Simulation summary

When the first transition state in the aqueous cleavage of the Si-O bond of Si(CH3)F2-OSiH3 (a cluster model of a low-k organosilicate) by HF2⁻ (3 further explicit waters, etchant at 1 mol/L, associative path; at this point: Si-F forms) is calculated with B3LYP-D4/C-PCM, the Si-O bond distance (bond to the leaving group) is 1.637 Å, the imaginary frequency magnitude is 128 cm⁻¹, the interatomic distance r(Si-F) for the developing bond is 2.265 Å and the attack angle relative to the bond to the leaving group is 81 deg.